According to rev-vdW-DF2, a single Pb atom adsorbed on TiN(111) with a complete O overlayer at the bulk-continuation N sites (remark: the same calculation in r2SCAN+rVV10 missed its lab check on metal adatoms; an idealized termination) has a ΔE_ads from the free atom (negative = exothermic) of -2.887 eV. At the DFT (PBEsol) level, a single Os adatom on the Ru(0001) surface (remark: the same calculation in r2SCAN+rVV10 missed its lab check on metal adatoms) shows a ΔE_ads from the free atom (negative = exothermic) of -7.297 eV. According to DFT (PBEsol), a single V atom adsorbed on Ta(110) (remark: the same calculation in r2SCAN+rVV10 missed its lab check on metal adatoms) has a ΔE_ads from the free atom (negative = exothermic) of -4.989 eV. At the r2SCAN+rVV10 level, a single Al adatom on bare ZrN(100) (remark: this method missed its lab check on metal adatoms; the program warned about an electronic state) shows a ΔE_ads from the free atom (negative = exothermic) of -3.523 eV. According to r2SCAN+rVV10, a single W adatom on Ru(1 ML, pseudomorphic)/Pt(111) (remark: this method missed its lab check on metal adatoms; the adatom is metastable, as it's lower once it enters or rearranges the surface; the program warned about an electronic state; the slab's magnetism may be an artefact; the added element's arrangement is assumed) has a ΔE_ads from the free atom (negative = exothermic) of -7.810 eV. At the r2SCAN+rVV10 level, a single Ga adatom on the Cu(111) surface (remark: this method missed its lab check on metal adatoms) shows a ΔE_ads from the free atom (negative = exothermic) of -3.016 eV. At the DFT (PBEsol) level, Ta/InP(110) (single adatom, bare surface) (remark: the same calculation in r2SCAN+rVV10 missed its lab check on metal adatoms; the adatom is only metastable, as it can enter the surface; the adatom is metastable, as it's lower once it enters or rearranges the surface; it lies within the top layers, so is no ordinary adatom) shows a ΔE_ads from the free atom (negative = exothermic) of -6.336 eV. According to DFT (PBEsol), an isolated Mn adatom on Au(111) under 3% biaxial tensile strain (remark: the same calculation in r2SCAN+rVV10 missed its lab check on metal adatoms) has a ΔE_ads from the free atom (negative = exothermic) of -3.176 eV. At the r2SCAN+rVV10 level, the Fe monomer on monolayer WS2 (remark: this method missed its lab check on metal adatoms) shows a ΔE_ads from the free atom (negative = exothermic) of -1.646 eV. At the DFT (PBEsol) level, the Zr monomer on monolayer MoSe2 (remark: the same calculation in r2SCAN+rVV10 missed its lab check on metal adatoms; a closer site of lower spin may have been missed; the adatom is metastable, as it's lower once it enters or rearranges the surface) shows a ΔE_ads from the free atom (negative = exothermic) of -2.893 eV. According to RPBE, an isolated Ni adatom on Ag(111) under 1.5% biaxial tensile strain (remark: the same calculation in r2SCAN+rVV10 missed its lab check on metal adatoms) has a ΔE_ads from the free atom (negative = exothermic) of -2.062 eV. According to r2SCAN+rVV10, a single Zr adatom on the W(110) surface (remark: this method missed its lab check on metal adatoms) has a ΔE_ads from the free atom (negative = exothermic) of -6.361 eV. According to HSE06+D3(BJ)//r2SCAN+rVV10, a single Mg adatom on Si(100)-(2×1), with one OH and one H on each dimer, and every OH on the same side of the row (remark: the same calculation in r2SCAN+rVV10 missed its lab check on metal adatoms; the adatom is only metastable, as it can react with the surface) has a ΔE_ads from the free atom (negative = exothermic) of -0.767 eV. According to RPBE, a single Co adatom on the Zn(0001) surface (remark: the same calculation in r2SCAN+rVV10 missed its lab check on metal adatoms; the adatom is metastable, as it's lower once it enters or rearranges the surface; functionals disagree on its spin) has a ΔE_ads from the free atom (negative = exothermic) of -2.038 eV. At the DFT (PBEsol) level, a single B adatom on the Re(0001) surface (remark: not checked against measurements) shows a ΔE_ads from the free atom (negative = exothermic) of -6.629 eV. According to HSE06+D3(BJ)//r2SCAN+rVV10, an isolated Zn atom on the clean (10-10) surface of wurtzite-phase ZnO (remark: the same calculation in r2SCAN+rVV10 missed its lab check on metal adatoms) has a ΔE_ads from the free atom (negative = exothermic) of -0.927 eV.